Simulation summary

## HfMo2Si2C5 (P3m1)
PET-OMAD-S (machine-learned potential) results
E_f: 0.13 eV/atom

## PbTh (P4/mmm)
r2SCAN+SOC results
E_f: -0.44 eV/atom

## SnNiCo2 (P4/mmm)
SevenNet-l3i5 (machine-learned potential) results
E_f: -0.02 eV/atom

## PbZn2Co3 (P-3m1)
PET-OMat-S (machine-learned potential) results
E_f: 0.21 eV/atom